DFT-PBEsol gives zinc-blende beryllium monosulfide (uniaxial strain ε = +1% along [001]) a calculated bandgap of 2.9 eV. As measured, unstrained BeS (F-43m) has a band gap of 5.5 eV. DFT-HSE06 gives W3VC4 (Cmm2) a density of electronic states g(E) within roughly 0.2 eV on either side of the Fermi level of 0.329 states/eV per atom. DFT-r2SCAN gives SSe3Sn2 (C2) a mean bond length between the Sn site and its 4 nearest neighbours of 2.514 angstrom. r2SCAN+rVV10 gives Sc3AlSi2 (Immm) (+3.38% shear strain between [100] and [010]) a density of electronic states g(E) within roughly 0.2 eV on either side of the Fermi level of 0.543 states/eV per atom, an energy difference ΔE with respect to the unstrained lattice of 7.164 meV atom⁻¹ and a τ_shear of 3.643 GPa. r2SCAN+SOC predicts that N4TiW2Zr (Amm2) (keeping the TiNbW2N4 lattice) has a calculated bandgap of 0.0 eV. B3PW91 gives MgN2Ti (R-3m) (P = 1.5 GPa) a mean atomic volume of 10 Å³ per atom. DFT-HSE06 predicts that GaPtTa (P6_3/mmc) (remark: without LO-TO splitting) has a highest phonon wavenumber at q = 0 (without LO–TO splitting) of 238 cm^-1. DFT-HSE06 predicts that La3MgN (P4/mmm) (remark: doubtful: it includes the strain energy of another functional's geometry) has a formation enthalpy of -0.6 eV per atom. PET-OMat-S (machine-learned potential) gives B4NbV4 (I4/m) a shear modulus (VRH average) of 130.6 GPa, a VRH-averaged elastic modulus E of 319.5 GPa, an elastic stiffness c11 of 444.8 GPa, an elastic stiffness c12 of 86.80 GPa, an elastic stiffness c13 of 46.96 GPa and an elastic stiffness c33 of 478.1 GPa. DFT-HSE06 gives Ge2Si (Fm-3m) (remark: doubtful: it relaxed to a cell whose proportions differ from the given one's by over 8%; without LO-TO splitting) a highest phonon wavenumber at q = 0 (without LO–TO splitting) of 246 cm^-1. DFT-r2SCAN gives Au3Ni (P4/mmm) ((001) plane strained biaxially by -3%) an out-of-plane strain ε⊥ for the (001) orientation of 5.676 %. DFT-r2SCAN gives Hf2CN4 (P-3m1) (-2% uniaxial strain along [0001]) a calculated bandgap of 2.9 eV. DFT-HSE06 predicts that AuInNi2 (P4/mmm) has a mean atomic volume of 14 Å³ per atom. PET-OMat-S (machine-learned potential) predicts that Pt8Zr (I4/mmm) has a softest optical mode frequency at q = 0 (negative if unstable) of 90.40 cm^-1. PBEsol+SOC predicts that Co4MoTi6W (I4/mmm) has a calculated bandgap of 0.0 eV. HISS predicts that Al2NiSrZn (I4mm) has a calculated bandgap of 0.0 eV. BLYP gives Ba2LaTaO6 (R-3) a mean atomic volume of 17 Å³ per atom. DFT-r2SCAN predicts that Ba4S8SiSn (Pm) has a formation enthalpy of -1.8 eV per atom. DFT-PBEsol predicts that AlC2LiO6 (R-3) (remark: without LO-TO splitting) has a highest phonon wavenumber at q = 0 (without LO–TO splitting) of 1446 cm^-1. DFT-HSE06 predicts that BaCaIr2N2 (P-4m2) has a density of electronic states g(E) within roughly 0.2 eV on either side of the Fermi level of 0.245 states/eV per atom. DFT-PBEsol predicts that Cu3NbTaW (Pm) has a density of electronic states g(E) within roughly 0.2 eV on either side of the Fermi level of 0.733 states/eV per atom, a shear modulus (VRH average) of 64.36 GPa, a VRH-averaged elastic modulus E of 175.1 GPa, a ħω_p (directional average) of 5.366 eV, a ⟨ρλ⟩ (orientational average) of 8.488 10⁻¹⁶ Ω m² and a Poisson's ratio (Voigt–Reuss–Hill average) of 0.360. DFT-HSE06 gives ClHgI3Pb2 (Cm) (remark: doubtful: it relaxed to a cell whose proportions differ from the given one's by over 8%) a formation enthalpy of -0.8 eV per atom. rMS-RPBEl gives AlAuSSe (P-1) a calculated bandgap of 0.8 eV. DFT (LDA) gives AgAuCs2Te2 (P-6m2) (uniaxial strain ε = -0.5% along [0001]) an energy difference ΔE with respect to the unstrained lattice of 0.100 meV atom⁻¹ and a uniaxial stress (tension positive) of -0.170 GPa.